{"compound": "wurtz-kesterite Cu₂ZnSiS₄", "system": "-2% uniaxial strain along [100]", "measured": "unstrained Cu2ZnSiS4 (orthorhombic, wurtzite-derived, Pmn21): band gap = 2.94 eV", "method": "DD-RSH-CAM", "calculated band gap [eV]": 3.75}
{"compound": "ordered HgS₀.₅Te₀.₅", "space_group": "P-4m2", "system": "+2% biaxial strain in the (001) plane", "method": "SOGGA11-X", "calculated band gap [eV]": 1.44}
{"compound": "Ta2Mo3", "space_group": "R-3m", "system": "on the lattice of V2Mo3", "method": "WC", "calculated band gap [eV]": 0.00}
{"compound": "F", "space_group": "Fmmm", "system": "at 2 GPa", "method": "HSE06+D3(BJ)", "calculated band gap [eV]": 5.93}
{"compound": "Cu₂Ga₃", "space_group": "P-3m1", "method": "HSE06", "calculated band gap [eV]": 0.00}
{"compound": "GeO2", "space_group": "I41/amd", "measured": "GeO2 (amorphous): optical gap = 5.63 eV", "method": "GW (G0W0 from PBE)", "calculated band gap [eV]": 4.63}
{"compound": "V2NAs", "space_group": "P63/mmc", "method": "HISS+SOC", "remark": "doubtful: it relaxed to a cell whose proportions differ from the given one's by over 8%", "calculated band gap [eV]": 0.00}
{"compound": "cubic GaAs", "system": "+2.25% shear strain between [001] and [110]", "measured": "unstrained GaAs (F-43m): band gap = 1.42 eV (300 K, bulk)", "method": "HSE06", "calculated band gap [eV]": 1.18}
{"compound": "CdZn₄SeTe₄", "space_group": "R3m", "system": "-2.4% biaxial strain in the (10-10) plane", "method": "HSE06", "calculated band gap [eV]": 1.23}
{"compound": "RbKNa₂Se₂", "space_group": "P4mm", "method": "TM", "calculated band gap [eV]": 2.15}
{"compound": "YNiP₂", "space_group": "I-4m2", "method": "LDA", "calculated band gap [eV]": 0.00}
{"compound": "Na₂ZnSiS₂Se₂", "space_group": "Fmm2", "system": "+1.2% biaxial strain in the (010) plane", "method": "r²SCAN", "calculated band gap [eV]": 1.56}